Computed values

- splitting of surface-bound Ta(HCl)(NH)Cl3 into surface-bound Ta(NH)Cl3 and HCl on the nitrogen-terminated (10-11) face of the epsilon phase of TaN: RPBE//rev-vdW-DF2 (remark: a reactant or product has no intact minimum; the top lies below the separated reactants or products) activation barrier relative to the adsorbed reactant -0.09 eV
- isolated neutral Be–B atom pair, lowest electronic state found, relative to the separate atoms: scalar-relativistic r²SCAN (remark: not checked against measurements) energy relative to the separated atoms at R = 0.6 Å 46.83 eV, energy relative to the separated atoms at R = 0.7 Å 31.67 eV, energy relative to the separated atoms at R = 0.8 Å 22.15 eV, energy relative to the separated atoms at R = 0.9 Å 15.37 eV, energy relative to the separated atoms at R = 1 Å 10.35 eV, energy relative to the separated atoms at R = 1.1 Å 6.307 eV
- HfRuSb (F-43m): PBEsol + Boltzmann transport with electron-phonon scattering (remark: the same calculation in r2SCAN missed its lab check) resistivity due to electron-phonon scattering at 295 K 46.8 μΩ cm, electron mean free path at 295 K, ρλ/ρph 2.19 nm
- the reaction (Cp)* + O* → cyclo[CCHCHCHCH]* + OH* on Ir(111): rev-vdW-DF2 (remark: not checked against measurements) reaction energy with each species adsorbed separately 0.86 eV